Computed values

monoclinic HfO2, Sn_Hf-Cu_i pair, charge +2, spin 1/2, about C1 symmetry, nucleus: Cu with 4 O at 1.90 to 1.93 Å, 1 Sn at 2.53 Å and 1 Hf at 2.56 Å, part of the defect and with the most spin
functional: hybrid DFT (HSE06)
remark: not checked against measurements
nuclear quadrupole coupling constant e²qQ/h of ⁶³Cu: 23.1 MHz
quadrupole asymmetry parameter: 0.11

beta-SiC, point defect Cu_Si, 3C polytype, charge -2, spin 1/2, about C1 symmetry, nucleus: Cu with 4 C at 2.01 to 2.04 Å, part of the defect and with the most spin
functional: hybrid DFT (HSE06)
remark: not checked against measurements
nuclear quadrupole coupling constant e²qQ/h of ⁶³Cu: 61.9 MHz
quadrupole asymmetry parameter: 0.41

A-La2O3, point defect Cu_La, charge -1, spin 1/2, about Cs symmetry, nucleus: Cu with 4 O at 1.93 to 2.12 Å and 2 La at 3.20 Å, part of the defect and with the most spin
functional: DD-PBE0 on HSE06 geometries
remark: not checked against measurements
nuclear quadrupole coupling constant e²qQ/h of ⁶³Cu: 40.0 MHz

corundum (Al2O3), N_O-Cu_i pair, charge +1, spin 1/2, about C1 symmetry, nucleus: Cu with 1 N at 1.90 Å, 5 O at 1.96 to 2.05 Å and 2 Al at 2.22 to 2.25 Å, part of the defect and with the most spin
functional: PBEsol on HSE06 geometries
remark: not checked against measurements
nuclear quadrupole coupling constant e²qQ/h of ⁶³Cu: -67.9 MHz

α-quartz SiO2, Mg_Si-Cu_i pair, charge +2, spin 3/2, about C1 symmetry, nucleus: Cu with 3 O at 1.85 to 1.94 Å, part of the defect, 3.95 Å from the atom with the most spin
functional: r²SCAN on HSE06 geometries
remark: not checked against measurements
nuclear quadrupole coupling constant e²qQ/h of ⁶³Cu: 66.2 MHz